Calculated properties

## Cu on the Ni site at the Σ3 (112)[1-10] symmetric tilt grain boundary of CsCl-type NiAl, 1.24 solute atoms per nm²
DFT-r2SCAN results
remark: not checked against measurements
segregation energy from the same sort of site in bulk NiAl (negative if bound) at the most stable site: -0.15 eV